[r²SCAN] Rb₂SiS₃ in C2/m, no. 12: energy of the next band above the CBM at the same k-point, relative to the CBM = 0.90 eV, minimum VB1–VB2 splitting over states near the VBM = 0.00 eV, effective hole mass mh* along the direction of smallest mass = 5.26 m_e, mh* along the heaviest direction = 8.22 m_e, abs(Ev↑ − Ev↓) = 0.00 eV, vertical energy spacing from the valence band edge to the next band below = 0.22 eV
[r²SCAN+rVV10] CaIn2O4 in Fd-3m: energy of the next band above the CBM at the same k-point, relative to the CBM = 3.51 eV, minimum VB1–VB2 splitting over states near the VBM = 0.00 eV, effective hole mass mh* along the direction of smallest mass = 3.26 m_e, mh* along the heaviest direction = 3.26 m_e, abs(Ev↑ − Ev↓) = 0.00 eV, vertical energy spacing from the valence band edge to the next band below = 0.00 eV
[r²SCAN] Sr₃Ga₂O₆ in I4/mmm, no. 139: energy of the next band above the CBM at the same k-point, relative to the CBM = 1.64 eV, minimum VB1–VB2 splitting over states near the VBM = 0.08 eV, effective hole mass mh* along the direction of smallest mass = 0.83 m_e, abs(Ev↑ − Ev↓) = 0.00 eV, vertical energy spacing from the valence band edge to the next band below = 0.12 eV
[r²SCAN+rVV10] Dy₃BiO₃ in C2/m, no. 12: energy of the next band above the CBM at the same k-point, relative to the CBM = 0.51 eV, minimum VB1–VB2 splitting over states near the VBM = 0.07 eV, effective hole mass mh* along the direction of smallest mass = 0.10 m_e, mh* along the heaviest direction = 7.38 m_e, abs(Ev↑ − Ev↓) = 0.00 eV, vertical energy spacing from the valence band edge to the next band below = 0.25 eV
[r²SCAN] α-GeTe in R3m, no. 160: energy of the next band above the CBM at the same k-point, relative to the CBM = 0.31 eV, minimum VB1–VB2 splitting over states near the VBM = 1.34 eV, effective hole mass mh* along the direction of smallest mass = 0.14 m_e, mh* along the heaviest direction = 0.21 m_e, abs(Ev↑ − Ev↓) = 0.00 eV, vertical energy spacing from the valence band edge to the next band below = 1.46 eV [measured: hole mass = 0.3 m_e (2e+20 carriers per cm³, density-of-states)]
[r²SCAN] MgIn₂GeN₄ in I-42m, no. 121: energy of the next band above the CBM at the same k-point, relative to the CBM = 2.80 eV, minimum VB1–VB2 splitting over states near the VBM = 0.00 eV, effective hole mass mh* along the direction of smallest mass = 1.19 m_e, mh* along the heaviest direction = 1.21 m_e, abs(Ev↑ − Ev↓) = 0.00 eV, vertical energy spacing from the valence band edge to the next band below = 0.00 eV
[r²SCAN+rVV10] K₂MgZnF₆ in P4/mmm, no. 123: energy of the next band above the CBM at the same k-point, relative to the CBM = 3.66 eV, minimum VB1–VB2 splitting over states near the VBM = 0.58 eV, effective hole mass mh* along the direction of smallest mass = 0.84 m_e, mh* along the heaviest direction = 9.84 m_e, abs(Ev↑ − Ev↓) = 0.00 eV, vertical energy spacing from the valence band edge to the next band below = 0.92 eV
[r²SCAN+rVV10] CuAl₃As₂Se₂ in P-4m2, no. 115: energy of the next band above the CBM at the same k-point, relative to the CBM = 0.11 eV, minimum VB1–VB2 splitting over states near the VBM = 0.00 eV, effective hole mass mh* along the direction of smallest mass = 0.80 m_e, mh* along the heaviest direction = 2.25 m_e, abs(Ev↑ − Ev↓) = 0.00 eV, vertical energy spacing from the valence band edge to the next band below = 0.00 eV
[r²SCAN+rVV10] ZnSiAsP in I2₁2₁2₁, no. 24: energy of the next band above the CBM at the same k-point, relative to the CBM = 0.58 eV, minimum VB1–VB2 splitting over states near the VBM = 0.02 eV, effective hole mass mh* along the direction of smallest mass = 0.39 m_e, mh* along the heaviest direction = 0.46 m_e, abs(Ev↑ − Ev↓) = 0.00 eV, vertical energy spacing from the valence band edge to the next band below = 0.07 eV
[r²SCAN+rVV10] schiavinatoite (NbBO₄): energy of the next band above the CBM at the same k-point, relative to the CBM = 0.97 eV, minimum VB1–VB2 splitting over states near the VBM = 0.38 eV, effective hole mass mh* along the direction of smallest mass = 1.57 m_e, mh* along the heaviest direction = 4.64 m_e, abs(Ev↑ − Ev↓) = 0.00 eV, vertical energy spacing from the valence band edge to the next band below = 0.48 eV
[r²SCAN+rVV10] LiScGeO₄ in Pnma, no. 62: energy of the next band above the CBM at the same k-point, relative to the CBM = 0.62 eV, minimum VB1–VB2 splitting over states near the VBM = 0.00 eV, effective hole mass mh* along the direction of smallest mass = 1.01 m_e, mh* along the heaviest direction = 10.81 m_e, abs(Ev↑ − Ev↓) = 0.00 eV, vertical energy spacing from the valence band edge to the next band below = 0.03 eV
[r²SCAN+rVV10] Cd₂SnO₄ in Pbam, no. 55: energy of the next band above the CBM at the same k-point, relative to the CBM = 3.22 eV, minimum VB1–VB2 splitting over states near the VBM = 0.00 eV, effective hole mass mh* along the direction of smallest mass = 1.65 m_e, mh* along the heaviest direction = 46.93 m_e, abs(Ev↑ − Ev↓) = 0.00 eV, vertical energy spacing from the valence band edge to the next band below = 0.01 eV
[r²SCAN] AgMg₂AlS₄ in I-42m, no. 121: energy of the next band above the CBM at the same k-point, relative to the CBM = 0.47 eV, minimum VB1–VB2 splitting over states near the VBM = 0.43 eV, effective hole mass mh* along the direction of smallest mass = 1.92 m_e, mh* along the heaviest direction = 5.46 m_e, abs(Ev↑ − Ev↓) = 0.00 eV, vertical energy spacing from the valence band edge to the next band below = 0.73 eV
[r²SCAN] CaCu₂S₂ in P-3m1, no. 164: energy of the next band above the CBM at the same k-point, relative to the CBM = 0.98 eV, minimum VB1–VB2 splitting over states near the VBM = 0.00 eV, effective hole mass mh* along the direction of smallest mass = 0.69 m_e, mh* along the heaviest direction = 1.43 m_e, abs(Ev↑ − Ev↓) = 0.00 eV, vertical energy spacing from the valence band edge to the next band below = 0.00 eV
[r²SCAN] Li₂GeO₃ in Cmc2₁, no. 36: energy of the next band above the CBM at the same k-point, relative to the CBM = 3.44 eV, minimum VB1–VB2 splitting over states near the VBM = 0.00 eV, effective hole mass mh* along the direction of smallest mass = 2.86 m_e, mh* along the heaviest direction = 8.10 m_e, abs(Ev↑ − Ev↓) = 0.00 eV, vertical energy spacing from the valence band edge to the next band below = 0.00 eV
[r²SCAN] NaTbO₂ in I4₁/amd, no. 141: energy of the next band above the CBM at the same k-point, relative to the CBM = 0.07 eV, minimum VB1–VB2 splitting over states near the VBM = 0.00 eV, effective hole mass mh* along the direction of smallest mass = 0.65 m_e, abs(Ev↑ − Ev↓) = 0.00 eV, vertical energy spacing from the valence band edge to the next band below = 0.00 eV
[r²SCAN+rVV10] CsGdHgTe₃ in Cmcm, no. 63: energy of the next band above the CBM at the same k-point, relative to the CBM = 0.34 eV, minimum VB1–VB2 splitting over states near the VBM = 0.11 eV, effective hole mass mh* along the direction of smallest mass = 0.19 m_e, mh* along the heaviest direction = 2.26 m_e, abs(Ev↑ − Ev↓) = 0.00 eV, vertical energy spacing from the valence band edge to the next band below = 0.17 eV
[r²SCAN] KHoS₂ in R-3m, no. 166: energy of the next band above the CBM at the same k-point, relative to the CBM = 2.95 eV, minimum VB1–VB2 splitting over states near the VBM = 0.00 eV, effective hole mass mh* along the direction of smallest mass = 0.61 m_e, mh* along the heaviest direction = 4.15 m_e, abs(Ev↑ − Ev↓) = 0.00 eV, vertical energy spacing from the valence band edge to the next band below = 0.00 eV
[r²SCAN] BaAuO₂ in C2/m, no. 12: energy of the next band above the CBM at the same k-point, relative to the CBM = 1.29 eV, minimum VB1–VB2 splitting over states near the VBM = 0.26 eV, effective hole mass mh* along the direction of smallest mass = 0.93 m_e, mh* along the heaviest direction = 1.93 m_e, abs(Ev↑ − Ev↓) = 0.00 eV, vertical energy spacing from the valence band edge to the next band below = 0.31 eV
[r²SCAN+rVV10] Y3CoO6 in R-3: energy of the next band above the CBM at the same k-point, relative to the CBM = 0.12 eV, minimum VB1–VB2 splitting over states near the VBM = 0.00 eV, effective hole mass mh* along the direction of smallest mass = 12.63 m_e, mh* along the heaviest direction = 15.08 m_e, abs(Ev↑ − Ev↓) = 0.00 eV, vertical energy spacing from the valence band edge to the next band below = 0.18 eV
[r²SCAN+rVV10] wurtzite GaP: energy of the next band above the CBM at the same k-point, relative to the CBM = 1.53 eV, minimum VB1–VB2 splitting over states near the VBM = 0.00 eV, effective hole mass mh* along the direction of smallest mass = 0.52 m_e, mh* along the heaviest direction = 0.89 m_e, abs(Ev↑ − Ev↓) = 0.00 eV, vertical energy spacing from the valence band edge to the next band below = 0.00 eV [measured: GaP (F-43m): hole mass = 0.5 m_e (298 K)]
[r²SCAN] CuHg2AlS4 in I-42m: energy of the next band above the CBM at the same k-point, relative to the CBM = 2.92 eV, minimum VB1–VB2 splitting over states near the VBM = 0.00 eV, effective hole mass mh* along the direction of smallest mass = 2.13 m_e, mh* along the heaviest direction = 2.63 m_e, abs(Ev↑ − Ev↓) = 0.00 eV, vertical energy spacing from the valence band edge to the next band below = 0.16 eV
[r²SCAN+rVV10] Ga₃BN₄ in Cm, no. 8: energy of the next band above the CBM at the same k-point, relative to the CBM = 1.50 eV, minimum VB1–VB2 splitting over states near the VBM = 0.13 eV, effective hole mass mh* along the direction of smallest mass = 0.35 m_e, mh* along the heaviest direction = 2.34 m_e, abs(Ev↑ − Ev↓) = 0.00 eV, vertical energy spacing from the valence band edge to the next band below = 0.23 eV
[r²SCAN+rVV10] BiGeTe₃ in R-3, no. 148: energy of the next band above the CBM at the same k-point, relative to the CBM = 0.96 eV, minimum VB1–VB2 splitting over states near the VBM = 0.72 eV, effective hole mass mh* along the direction of smallest mass = 0.37 m_e, mh* along the heaviest direction = 0.72 m_e, abs(Ev↑ − Ev↓) = 0.00 eV, vertical energy spacing from the valence band edge to the next band below = 0.83 eV